DFT results

According to rev-vdW-DF2, Ru/Si-terminated CsCl-type RuSi(110) precovered with 14.4 F per nm², with HF adsorbed (0.97 nm² cell) (remark: the surface itself rearranges; the layer rearranges into a lower form than its reference; an adsorbed state may be short-lived; the layer has a lower arrangement that the search missed; the search may have missed a lower arrangement of the layer; may include a further rebuilding of the surface; the layer is metastable) has a q_Bader(ads) of 0.03 e, a ΔΦ_ads of -0.15 eV and a highest harmonic vibrational frequency of the adsorbate of 3279 1/cm.

According to rev-vdW-DF2, Ni(CH3C(O)CHC(CH2)O)(acac) adsorbed on Al-terminated Ni2Al3(10-11) (acac: acetylacetonate) has a q_Bader(ads) of -5.10 e, an adsorption-induced work function shift Δφ for a surface area of 1.93 nm² per adsorbate of -0.44 eV and a highest harmonic vibrational frequency of the adsorbate of 3099 1/cm.

At the rev-vdW-DF2 level, H2 adsorbed on Ru(10-15) precovered with 1.8 dmpd per nm² (1.69 nm² cell, dmpd: 2,4-dimethylpentadienyl) (remark: an adsorbed state may be short-lived; it may split as it lands) shows a q_Bader(ads) of -0.13 e, a ΔΦ_ads of -0.03 eV and a highest harmonic vibrational frequency of the adsorbate of 2042 1/cm.

According to r2SCAN+rVV10, SiMe3Cl adsorbed on Si(100)-(2×1), with one Br on each dimer atom (coverage 0.85 per nm², intact) has a total Bader charge summed over the adsorbate atoms, net of nuclear charge of 0.00 e and an adsorption-induced vacuum level shift of -0.15 eV.

At the rev-vdW-DF2 level, atomic O on Ni2Si(100) (δ phase, axes b < a < c, Ni-terminated) precovered with 13.4 Si per square nanometre (1.05 nm² cell) shows a q_Bader(ads) of -1.64 e, a ΔΦ_ads of 0.01 eV and a highest harmonic vibrational frequency of the adsorbate of 774 1/cm.

According to rev-vdW-DF2, AlI3 adsorbed on Al-terminated γ-TiAl(110) precovered with 8.8 CH3 per nm² (1.37 nm² cell) (remark: the surface itself rearranges; an adsorbed state may be short-lived; it may split as it lands; the layer has a lower arrangement that the search missed; the search may have missed a lower arrangement of the layer; may include a further rebuilding of the surface; the layer is metastable) has a q_Bader(ads) of -0.78 e, a ΔΦ_ads of 0.39 eV and a highest harmonic vibrational frequency of the adsorbate of 323 1/cm.

According to rev-vdW-DF2, Ru(C6H6)(chd) adsorbed on Al-terminated RuAl(100) precovered with 6.2 CH3 per nm² (1.61 nm² cell, chd: 1,3-cyclohexadiene) has a q_Bader(ads) of 0.00 e, a ΔΦ_ads of -0.88 eV and a highest harmonic vibrational frequency of the adsorbate of 3109 1/cm.

According to rev-vdW-DF2, COOH adsorbed on Ir(211) with an F precoverage of 12.8 nm⁻² (1.09 nm² cell) has a q_Bader(ads) of 0.04 e, a ΔΦ_ads of 0.07 eV and a highest harmonic vibrational frequency of the adsorbate of 3023 1/cm.

According to rev-vdW-DF2, TaI2 adsorbed on Al-terminated Al3Ta(110) precovered with 17.2 Al per nm² (1.4 nm² cell) (remark: the surface itself rearranges; an adsorbed state may be short-lived) has a q_Bader(ads) of -1.35 e, a ΔΦ_ads of 0.39 eV and a highest harmonic vibrational frequency of the adsorbate of 190 1/cm.

According to r2SCAN+rVV10, RuCp2 on bare Re(0001) (coverage 0.95 per nm², intact) (remark: partly dissociated, with a bond stretched by over 18%; at best metastable, as a reacted form is lower in r2SCAN+rVV10) has a total Bader charge summed over the adsorbate atoms, net of nuclear charge of -0.83 e and a change in work function on adsorption (ΔΦ) of -1.52 eV.

At the r2SCAN+rVV10 level, the CF4 adsorption complex on an isolated two-dimensional WSe2 single layer (coverage 0.66 per nm², intact) shows a total Bader charge summed over the adsorbate atoms, net of nuclear charge of -0.03 e and an adsorption-induced vacuum level shift of -0.02 eV.

According to rev-vdW-DF2, Zn(C2H5)2 adsorbed on Mo(110) with an I precoverage of 5.3 nm⁻² (1.12 nm² cell) has a q_Bader(ads) of -0.32 e, a ΔΦ_ads of -0.06 eV and a highest harmonic vibrational frequency of the adsorbate of 3001 1/cm.

According to r2SCAN+rVV10, MoF6 on the Ti-ended clean TiN(111) slab (coverage 1.08 per nm², intact) (remark: the slab's magnetism is unchecked; the slab's magnetism is probably much exaggerated; at best metastable, as a reacted form is lower in r2SCAN+rVV10) has a total Bader charge summed over the adsorbate atoms, net of nuclear charge of -1.60 e, a change in work function on adsorption (ΔΦ) of 1.12 eV and an absolute Hirshfeld spin moment of the adsorbate of 2.12 μ_B.

At the rev-vdW-DF2 level, Al(CH3) adsorbed on Al/Rh-terminated RhAl(110) precovered with 8.9 C per nm² (1.01 nm² cell) (remark: the surface itself rearranges; the layer rearranges into a lower form than its reference; may include a further rebuilding of the surface; the layer is metastable) shows a q_Bader(ads) of 1.49 e, a ΔΦ_ads of 0.13 eV and a highest harmonic vibrational frequency of the adsorbate of 3008 1/cm.

At the rev-vdW-DF2 level, Cu(CH3N(CH3)CH2C(CH3)O) adsorbed on Al/Cu-terminated η2-CuAl(001) (axes b < c < a) shows a q_Bader(ads) of -1.67 e, an adsorption-induced work function shift Δφ for a surface area of 1.23 nm² per adsorbate of -0.57 eV and a highest harmonic vibrational frequency of the adsorbate of 3054 1/cm.

At the rev-vdW-DF2 level, SiH3CH3 adsorbed on Si-terminated PtSi(011) (axes b < a < c) precovered with 7.6 F per nm² (1.58 nm² cell) (remark: the surface itself rearranges; the layer rearranges into a lower form than its reference; it may split as it lands; the layer has a lower arrangement that the search missed; may include a further rebuilding of the surface) shows a q_Bader(ads) of 0.23 e, a ΔΦ_ads of -0.66 eV and a highest harmonic vibrational frequency of the adsorbate of 3066 1/cm.

According to rev-vdW-DF2, CH3CH2CH2C on the Mo/Si-terminated (110) surface of tetragonal MoSi2 has a q_Bader(ads) of -1.70 e, an adsorption-induced work function shift Δφ for a surface area of 1.25 nm² per adsorbate of -0.42 eV and a highest harmonic vibrational frequency of the adsorbate of 3019 1/cm.

At the rev-vdW-DF2 level, Al(C2H5)Cp adsorbed on Al-terminated NiAl(100) (remark: an adsorbate's ring lies on the surface, and has nearly left its metal) shows a q_Bader(ads) of -2.30 e, an adsorption-induced work function shift Δφ for a surface area of 1.0 nm² per adsorbate of 0.15 eV and a highest harmonic vibrational frequency of the adsorbate of 2953 1/cm.

According to rev-vdW-DF2, HCO adsorbed on Rh(111) precovered with hexafluoroacetylacetonate at 1.3 per nm² (1.57 nm² cell, hfac: hexafluoroacetylacetonate) has a q_Bader(ads) of -0.33 e, a ΔΦ_ads of -0.04 eV and a highest harmonic vibrational frequency of the adsorbate of 2875 1/cm.

According to r2SCAN+rVV10, adsorbed ZrCl4 on clean TiC(100) (coverage 0.82 per nm², intact) has a total Bader charge summed over the adsorbate atoms, net of nuclear charge of -0.52 e and a change in work function on adsorption (ΔΦ) of 0.53 eV.

According to rev-vdW-DF2, MoO2Br2 adsorbed on Si-terminated Mo3Si(110) precovered with 14.8 H per nm² (1.35 nm² cell) (remark: the layer rearranges into a higher form than its reference, and a lower one may exist) has a q_Bader(ads) of -2.65 e, a ΔΦ_ads of -0.16 eV and a highest harmonic vibrational frequency of the adsorbate of 695 1/cm.

At the rev-vdW-DF2 level, Co(cyclo[C(CHCH3)CHCHCHCH])(EtCp) adsorbed on Co/Si-terminated CoSi2(110) shows a q_Bader(ads) of -1.40 e, an adsorption-induced work function shift Δφ for a surface area of 1.62 nm² per adsorbate of -1.09 eV and a highest harmonic vibrational frequency of the adsorbate of 3138 1/cm.

According to rev-vdW-DF2, adsorbed SiH3CH3 on the Si-terminated tetragonal-phase WSi2(112) slab with a preadsorbed N(CH3)2 coverage of 4.0 nm⁻² (1.24 nm² cell) has a q_Bader(ads) of 0.00 e, a ΔΦ_ads of -0.07 eV and a highest harmonic vibrational frequency of the adsorbate of 3025 1/cm.

At the rev-vdW-DF2 level, adsorbed CCCHCC on CoAl(110) (mixed Al/Co termination, AlCl precoverage 5.5 nm⁻²) (0.91 nm² cell) shows a q_Bader(ads) of -2.11 e, a ΔΦ_ads of -0.22 eV and a highest harmonic vibrational frequency of the adsorbate of 3028 1/cm.

At the rev-vdW-DF2 level, atomic Al adsorbed on Al-terminated D023-ZrAl3(110) shows a q_Bader(ads) of 0.02 e, an adsorption-induced work function shift Δφ for a surface area of 1.47 nm² per adsorbate of 0.04 eV and a highest harmonic vibrational frequency of the adsorbate of 204 1/cm.

At the rev-vdW-DF2 level, Sc(MeCp)3 adsorbed on Al/Sc-terminated Al3Sc(111) precovered with 2.0 (MeCp) per nm² (2.03 nm² cell) (remark: the surface itself rearranges) shows a q_Bader(ads) of -0.17 e, a ΔΦ_ads of -0.69 eV and a highest harmonic vibrational frequency of the adsorbate of 3199 1/cm.

At the r2SCAN+rVV10 level, GaMe3 adsorbed on bare RuO2(110) (coverage 0.85 per nm², intact) (remark: the slab's magnetism is unchecked; the slab's magnetism is probably much exaggerated; at best metastable, as a reacted form is lower in r2SCAN+rVV10) shows a total Bader charge summed over the adsorbate atoms, net of nuclear charge of 0.38 e, a change in work function on adsorption (ΔΦ) of -0.52 eV and an absolute Hirshfeld spin moment of the adsorbate of 0.00 μ_B.

At the rev-vdW-DF2 level, Zr(CH3O)(MeCp)2(CH2) adsorbed on Si-terminated ZrSi2(021) (axes c < a < b) shows a q_Bader(ads) of -0.68 e, an adsorption-induced work function shift Δφ for a surface area of 1.53 nm² per adsorbate of -1.06 eV and a highest harmonic vibrational frequency of the adsorbate of 3145 1/cm.

According to r2SCAN+rVV10, CoCp(CO)2 adsorbed on bare monoclinic HfO2(001) (coverage 0.95 per nm², intact) (remark: the surface is metastable, as it has a lower form; a bond of the surface opens) has a total Bader charge summed over the adsorbate atoms, net of nuclear charge of -0.10 e and an adsorption-induced vacuum level shift of -0.53 eV.

According to r2SCAN+rVV10, CoCp2 adsorbed on fluorinated bixbyite In2O3(111), with 3.4 bridging F per nm² (coverage 0.56 per nm², intact) (remark: a self-trapped state could be lower; the gap nearly closes, so it's sensitive to the cell and method; a bond of the surface opens) has a total Bader charge summed over the adsorbate atoms, net of nuclear charge of 0.91 e, an adsorption-induced vacuum level shift of -2.26 eV and an absolute Hirshfeld spin moment of the adsorbate of 0.00 μ_B.

At the rev-vdW-DF2 level, AlH(acac)* on Pt(111) (acac: acetylacetonate) (remark: a pose with a barely broken bond is lower; some starts fell apart, so it may be short-lived) shows a q_Bader(ads) of 0.72 e, an adsorption-induced work function shift Δφ for a surface area of 1.29 nm² per adsorbate of -0.75 eV and a highest harmonic vibrational frequency of the adsorbate of 3045 1/cm.

At the rev-vdW-DF2 level, the Ni(C2H4)Cl/Ni(111) adsorption system shows a q_Bader(ads) of -0.25 e, an adsorption-induced work function shift Δφ for a surface area of 0.85 nm² per adsorbate of -0.62 eV and a highest harmonic vibrational frequency of the adsorbate of 3105 1/cm.